DFT results

Compound & Case & Method & Remark & Energy referenced to fluorine adsorbed on the surface [eV] \\
\hline
interstitial F in the Mo(110) subsurface & F adlayer at 10.7 at./nm² (6 at./cell), most weakly held atom buried at its energetically preferred site 2.15–4.3 Å down, rest of the layer still on the surface & r2SCAN+rVV10 on rescaled rev-vdW-DF2 geometries & the same calculation in rev-vdW-DF2 missed its lab check on pure metals & 4.95 \\